- H-covered AlN(000-1), reaction GaH(g) → GaH* (adsorption of a growth species), H on three top atoms in four, 1.00 nm² cell: RPBE//r²SCAN+rVV10 (remark: not checked against measurements) adsorption energy (negative if bound) -0.80 eV
- bare InP(110) with adsorbed AlMe2Cl, coverage 0.68 × 10¹⁴ cm⁻², molecular state: rev-vdW-DF2//r²SCAN+rVV10 (remark: the same calculation in r2SCAN+rVV10 missed its lab check) adsorption energy with respect to 1/2 (AlMe2Cl)2(g) -0.97 eV
- single CO2 molecule on a free-standing nanoporous h-BN monolayer (one N and its three nearest neighbours removed, 6 pore-edge atoms substituted by O): RPBE-D3(0) on r²SCAN+rVV10 geometries (remark: r2SCAN+rVV10 missed its lab check on the few such cases measured) energy of physisorption (negative if energetically favourable) -0.190 eV, intrapore well energy relative to the isolated guest 0.403 eV
- C adsorbed on Al/Co-terminated CoAl(110), carbon in the energetically favored site, area density 1.5 nm⁻²: rev-vdW-DF2 (remark: this method missed its lab check on pure metals) C adatom binding energy (gas reference: CH4 − 2 H2, exothermic negative) 1.59 eV
- AlMe3 adsorbed on GaN(10-10), with one NH2 on each top Ga and one H on each top N, coverage 1.01 per nm², intact: ωB97M-V//r²SCAN+rVV10 (remark: not checked against measurements) adsorption energy referenced to ½ (AlMe3)2 -1.08 eV
- AlMe2Cl adsorbed on hydroxylated monoclinic ZrO2(001), with 7.5 bridging OH per nm², coverage 0.93 × 10¹⁴ cm⁻², molecular state: HSE06-D3//r²SCAN+rVV10 (remark: not checked against measurements) adsorption energy with respect to 1/2 (AlMe2Cl)2(g) -1.65 eV
- one H2 molecule on free-standing monolayer 1H-MoS2 with O in place of one S of the upper face: r²SCAN+rVV10 (remark: r2SCAN+rVV10 missed its lab check on the few such cases measured) adsorption energy (in its physisorption well on the upper side, negative if bound) -0.072 eV
- 2×1 reconstruction of the clean Si(001) surface, reaction As4(g) → As4* (adsorption of a growth species), 2.36 nm² surface cell: RPBE//r²SCAN+rVV10 (remark: not checked against measurements) adsorption energy E_ads (negative if bound) -0.39 eV
- carbon atom adsorbed on the (110) surface of molybdenum, carbon in the energetically favored site, area density 1.8 nm⁻²: RPBE on rescaled rev-vdW-DF2 geometries (remark: the same calculation in rev-vdW-DF2 missed its lab check on pure metals) C adatom binding energy (gas reference: CH4 − 2 H2, exothermic negative) 1.37 eV
- AlCl3/β-Si3N4(0001) with 6.0 Cl nm⁻² and 6.0 NH nm⁻², coverage 0.67 × 10¹⁴ cm⁻², molecular state: RPBE-D3//r²SCAN+rVV10 (remark: not checked against measurements) adsorption energy using one-half the total energy of free Al2Cl6 as the zero 0.19 eV
- AlMe3 adsorbed on chlorinated rutile TiO2(110), with 2.6 terminal Cl and 2.6 bridging Cl per nm², coverage 0.87 × 10¹⁴ cm⁻², molecular state: RPBE-D3//r²SCAN+rVV10 (remark: not checked against measurements; depends on the slab's thickness; at best metastable, as a reacted form is lower in r2SCAN+rVV10) adsorption energy referenced to ½ (AlMe3)2 -0.58 eV
- atomic O adsorbate on the Al-terminated Al3Ta (110) facet, oxygen in the energetically favored site, area density 1.4 nm⁻²: RPBE on rescaled rev-vdW-DF2 geometries (remark: the same calculation in rev-vdW-DF2 missed its lab check on pure metals) E_ads(O) vs. H2O(g) − H2(g) (exothermic if < 0) -1.21 eV